DFT results

| formula | case | method | remark | core-level Ru 3d5/2 binding energy (from the Fermi level, calibrated to one measured line) [eV] | core-level Ru 3d5/2 binding-energy shift (relative to the substrate's own line) [eV] |
|---|---|---|---|---|---|
| Ru(0001) with one hcp-bound O atom per four top-layer Ru atoms (2×2 periodicity) | surface Ru atom (bonded to 9 Ru, and to Si of the adsorbate; 1.2 Å below the adsorbate-free surface's top heavy atom) beside reacted SiMeCl3 (split into CH3ClSi (on O and Ru) and 2 × Cl (on Ru)), coverage 0.99 per nm² | RPBE ΔSCF on r2SCAN+rVV10 geometries | its lab check passed, but had no case like this; other products may be lower | 279.68 | -0.31 |